DFT results

Formula	Space group	System	Functional	Remark	Result
C (carbon)	Fd-3m	Os_C, charge -1, spin 1/2, about C3v symmetry, nucleus: C with 3 C at 1.50 Å and 1 Os at 1.82 Å, 1.82 Å from the atom with the most spin	r2SCAN on HSE06 geometries	in a test radical the isotropic part was over 25% off the all-electron value	A_iso(¹³C) 93.4 MHz; ¹³C anisotropic hyperfine parameter b (A∥ = a + 2b) 21.8 MHz
3C-carborundum	F-43m	v_C-B_C associate, 3C polytype, charge 0, spin 1/2, about Cs symmetry, nucleus: C with 4 Si at 1.86 to 1.90 Å, 4.83 Å from the atom with the most spin, mean of 2 alike	PBEsol on HSE06 geometries	not a gapped ground state in this method	A_iso(¹³C) 13.5 MHz; ¹³C anisotropic hyperfine parameter b (A∥ = a + 2b) 1.75 MHz; Voronoi spin population of the atom 0.019 electrons